Formula  Symmetry  Case  Functional  Result
Ca1 Cu1 Ge2 Pd1  #119  -  PBEsol  intrinsic resistivity at 300 K 19.8 μΩ·cm
Nb1 Si6 W2  #21  -  LDA  cell volume per atom 13.5 Å3/atom
Ti2Rh  I4/mmm  -3.6% biaxial strain in the (001) plane  r2SCAN  (001) out-of-plane strain 4.171 %
Cu1 Mo1 Ru1 W1  #25  -  PBEsol  intrinsic resistivity at 300 K 28.2 μΩ·cm